According to DFT-HSE06, Mn_Si in zinc-blende silicon carbide (3C polytype, charge -1, spin 2, about Cs symmetry, nucleus: Mn with 4 C at 2.01 to 2.02 Å, part of the defect and with the most spin) (remark: transition-metal guests' couplings missed their lab check; the orbital term is left out, and may be large) has a ⁵⁵Mn principal hyperfine coupling constant of smallest magnitude of -60.2 MHz, a ⁵⁵Mn principal hyperfine coupling constant of intermediate magnitude of -74.0 MHz, a largest-magnitude principal value of the ⁵⁵Mn hyperfine tensor of -78.8 MHz and a core-polarisation part of the ⁵⁵Mn Fermi contact term of -230 MHz.

At the DFT-HSE06 level, Sn_Ga–Mn_Ga in wurtzite gallium nitride (charge 0, spin 5/2, about C1 symmetry, nucleus: Mn with 4 N at 2.05 to 2.09 Å, part of the defect and with the most spin) (remark: transition-metal guests' couplings missed their lab check; the orbital term is left out, and may be large) shows a ⁵⁵Mn principal hyperfine coupling constant of smallest magnitude of -105 MHz, a ⁵⁵Mn principal hyperfine coupling constant of intermediate magnitude of -106 MHz, a largest-magnitude principal value of the ⁵⁵Mn hyperfine tensor of -108 MHz and a core-polarisation part of the ⁵⁵Mn Fermi contact term of -224 MHz.